First-principles data

Formula & Symmetry & Method & −Re(ε)/Im(ε) at a wavelength of 250 nm & Reflectance at 250 nm [%] & Visible light transmittance of a film 10 nm thick [%] & Variation of reflectance R with polarisation at 250 nm [points] \\
\hline
TiPdGe & Pnma & DFT (r2SCAN) & 0.14 & 43 & 21 & 3 \\